We ran rev-vdW-DF2 on the Sc(CH<sub>3</sub>NCH<sub>2</sub>)_ads → Sc_ads + CH<sub>3</sub>NCH<sub>2</sub>_ads step on the Al/Sc-terminated Al<sub>3</sub>Sc(111) surface (remark: the saddle is mainly another motion than the bond's breaking) and found that its Sc-N bond length in the transition state (breaking bond) is 2.21 angstrom, its imaginary frequency of the transition state (magnitude, rigid slab) is 34 cm⁻¹, its q<sub>Bader</sub>(ads) at the TS is -0.47 e and its E<sub>ZPE</sub>(TS) − E<sub>ZPE</sub>(IS) is -0.03 eV.